Simulation summary

* RuSrRa₂O₆ [Fm-3m, No. 225]: r²SCAN energy of formation -2.30 eV/atom
* Nd₅O₁₀Te₂Cl₃ [C2/m, No. 12]: r²SCAN (remark: 4f levels left out) gap slope with pressure -60.1 meV/GPa, theoretical gap slope with log volume 3.07 eV, hydrostatic bulk modulus 51.1 GPa
* Ga₂Mg₃Ca [Immm, No. 71]: r²SCAN plasma frequency 3.83 eV, rms Fermi velocity 6.52 ×10⁵ m/s, resistivity times mean free path 22.9 ×10⁻¹⁶ Ω m², lowest plasma frequency 3.18 eV, highest plasma frequency 4.29 eV, resistivity times mean free path along best axis 17.9 ×10⁻¹⁶ Ω m²
* YAgCs₂F₆ [Fm-3m, No. 225]: r²SCAN electrons per atom (filled shells, F 2p) 5.7, band centre from the valence band top (filled shells, F 2p) -3.51 eV
* AlZn₄Pt₃Sr₂ [P-4m2, No. 115]: r²SCAN mean Bader charge (Sr) 1.40 e, mean Bader charge (Pt) -1.37 e, mean Bader charge (Zn) 0.08 e, mean Bader charge (Al) 0.97 e
* InBiO₃ [Pna2₁, No. 33]: r²SCAN electrons per atom (filled shells, Bi 6s) 1.7, band centre from the valence band top (filled shells, Bi 6s) -8.13 eV, electrons per atom (filled shells, Bi 6p) 1.3, band centre from the valence band top (filled shells, Bi 6p) -3.33 eV, electrons per atom (filled shells, In 5s) 0.6, band centre from the valence band top (filled shells, In 5s) -5.15 eV
* ZnAu₅Pd₄ [P4/mmm, No. 123]: r²SCAN permittivity at 633 nm (ε1) -9.9, permittivity at 633 nm (ε2) 15
* ordered Hf₀.₅Ti₀.₅Nb [F-43m, No. 216]: r²SCAN interband ε2 (0.5 eV) 94, interband ε2 (0.75 eV) 43, interband ε2 (1 eV) 35, interband ε2 (1.25 eV) 31, interband ε2 (1.5 eV) 18, interband ε2 (2 eV) 12
* Na2PdSeS [Cmc21]: r²SCAN electron mass (along a) 0.27 m_e, electron mass (along c) 1.2 m_e, electron mass (along b) 5.3 m_e
* Tl₃GeTe₃ [P-1, No. 2]: r²SCAN+rVV10 shifted to the HSE06 gap refractive index at 589 nm (at 32° from a) 3.95, refractive index at 589 nm (at 50° from c) 4.39, refractive index at 589 nm (at 37° from b) 4.66
* ordered Ba₁.₅Ca₁.₅CrN₄ [P2₁2₁2₁, No. 19]: HSE theoretical least direct gap 2.64 eV, theoretical band gap with spin-orbit coupling 2.64 eV
* Ti3Ga4 [I4/mmm]: r²SCAN bulk modulus 120 GPa
* Au₃RhLa₂Ge₄ [P-4m2, No. 115]: r²SCAN electrons per atom (filled shells, Au 5d) 9.5, band centre from the Fermi level (filled shells, Au 5d) -5.58 eV, electrons per atom (filled shells, Ge 4s) 1.5, band centre from the Fermi level (filled shells, Ge 4s) -8.84 eV, electrons per atom (filled shells, Ge 4p) 2.9, band centre from the Fermi level (filled shells, Ge 4p) -3.54 eV
* ZnRhZrHf [P4mm, No. 99]: r²SCAN electrons per atom (filled shells, Zn 3d) 9.9, band centre from the Fermi level (filled shells, Zn 3d) -7.47 eV
* Y2NiP2 [P63/mmc]: r²SCAN colour CIELAB (L*) 70, colour CIELAB (a*) -3, colour CIELAB (b*) 7, colour CIELAB (C*) 8
* SrPt3O4 [Pm-3n]: HSE theoretical band gap with spin-orbit coupling 0.00 eV